First-principles data

NbCoSn in F-43m, (210) surface, no spin by r²SCAN → surface energy 2.5 J/m2